| formula | symmetry | system | functional | result |
|---|---|---|---|---|
| BaAg2SnS3Se | P1, no. 1 | - | SOGGA | calculated band gap 0.2 eV |
| Nb2Ru | I4/mmm | - | revTPSS | mean atomic volume 16 A^3/atom |
| CaPdAlSi2 | I-4m2, no. 119 | - | BEEF-vdW | mean atomic volume 18 A^3/atom |
| Sc2LiCuO4 | R-3m, no. 166 | 1 + 1 superlattice | SevenNet-0 (machine-learned potential) | mean atomic volume 13 A^3/atom |